Compound; Space group; System; Theory; Remark; Result
Sn2CGe; R3m, no. 160; -; PET-OMat-S (machine-learned potential); without LO-TO splitting; top zone-centre optical mode 529 cm⁻¹
ordered Sc0.75In0.25N; Pm-3m, no. 221; -; WC; -; hole effective mass (harmonic mean over directions) 0.545 m0
ZrSi7C8; P3m1, no. 156; -; GFN1-xTB (tight binding); -; electron band mass 4.36 m0
sodium lanthanum zirconium oxide (NaLaZr2O6); P4/mmm, no. 123; -; WC; -; calculated E_gap 3.00 eV
KZnLaH6; P3m1; -; HSE06@PBE; -; calculated E_gap 2.86 eV
titanium tungsten telluride (TiWTe8); P422, no. 89; -; PET-MAD-S 1.6 (machine-learned potential); -; "shear modulus (VRH average) 16.60 GPa; E_VRH 41.54 GPa; elastic stiffness constant C11 68.58 GPa; elastic stiffness constant C12 11.21 GPa; elastic stiffness constant C13 2.02 GPa; elastic stiffness constant C33 82.88 GPa"
ordered In0.5Ga0.5P0.75Sb0.25; Cm, no. 8; -; PBE; -; formation energy -0.21 eV atom⁻¹
Zr3Ti4N7; Immm; -3% biaxial strain in the (100) plane, other dimensions held; PBE; -; "avg. NN distance rNN 2.120 angstrom; minimum first-shell coordination distance d_min of Ti 2.096 angstrom; longest Ti–neighbour distance in the first coordination sphere 2.173 angstrom"
Mg2Cd4Se3Te3; P3m1, no. 156; -2.4% [11-20] uniaxial strain; revPBE+D3(BJ); -; calculated min. direct gap 0.504 eV
ordered Hf0.5Ti0.5Br2.5Cl1.5; P1, no. 1; (001) biaxial strain, ε∥ = +3%, ε⊥ = 0; PBE+D3(BJ); doubtful; electron band mass 4.09 m0
TiSiC2; P63mc, no. 186; -0.8% (11-20) biaxial strain; PBE; doubtful; hole effective mass (harmonic mean over directions) 1.561 m0
tantalum niobium tungsten carbide (TaNbWC3); P3m1, no. 156; -; r2SCAN; -; formation energy -0.40 eV atom⁻¹